First-principles data

Crystal, Space group, Case, Theory, Remark, Net moment [μB per atom]
FeCoSi, Pnma, "(010) surface, 7.4 Å film", vdW-DF2, -, 0.93
Cs2NpBr6, Fm-3m, -, r2SCAN meta-GGA, -, 0.33
NpSe, Fm-3m, -, DFT (PBEsol), -, 2.09
Cr2AlC, R3m, "(11-20) surface, 7.0 Å film", HISS, -, 1.12
Ru2Co2NiAl5, Amm2, -, HSE12s, -, 0.28
ScMnPb, P-62m, -, N12, -, 0.77
CrPd3Cu3 (0001), P6_3/m, 6.6-Å-thick slab, HSE06 hybrid DFT, "not the ground state; doubtful: the cells may be in different spin or electronic states, so their differences needn't come from the stated change", 0.60
MgZnPbMnO6, R3, -, DD-RSH-CAM, -, 0.30